First-principles data

* Fe3CoPdIr (space group P3m1): PET-OMat-S (machine-learned potential) E_form 0.07 eV per atom
* BaCa4Bi2O2 (space group Pmm2): r²SCAN polycrystalline transverse sound velocity 2.195 km/s, elastic-constant Debye temperature TD 244.4 K
* monoclinic Sc5TiRu8In2 (space group P2/m): r²SCAN E_form -0.50 eV per atom
* rhombohedral Ta2V3Rh (space group R-3m): r2SCAN+D3(BJ)-ATM electronic DOS in a window of about ±0.2 eV centered on the Fermi energy 1.032 states/eV per atom
* orthorhombic GaAlBi2 (space group Ama2): PBEsol E_form 0.09 eV per atom
* monoclinic Si2SbTe2Se (space group Pm): r2SCAN+rVV10 electronic DOS in a window of about ±0.4 eV centered on the Fermi energy 0.224 states/eV per atom
* tetragonal Ba2TaO4 (space group I4/mmm), -0.8% [001] uniaxial strain: HSE12s computed bandgap energy 0.00 eV
* Mg5PrLu2 (space group I4/mmm): PET-OMat-S (machine-learned potential) (remark: without LO-TO splitting) highest optical phonon frequency at Γ 221 cm-1
* rhombohedral Ta2Nb2SiC2 (space group R3m), ordered, space group R3m, 21% unlike pairs: PBEsol E_form -0.51 eV per atom
* orthorhombic HfSeTe (space group I212121): HSE06 computed smallest direct gap 2.369 eV, median optical transition energy E_med 5.219 eV
* orthorhombic BaSnO2 (space group Pmmn): r2SCAN+rVV10 lattice parameter b 6.402 Å, cell parameter along the c axis 7.525 Å, mass density 5.053 g cm⁻³, ⟨dNN⟩ 2.150 Å
* Ni2CuSn4 (space group R-3m), -1% biaxial strain in the (0001) plane: PBEsol electronic DOS in a window of about ±0.2 eV centered on the Fermi energy 0.357 states/eV per atom, strain energy 2.080 meV per atom, average in-plane stress (tensile positive) -1.786 GPa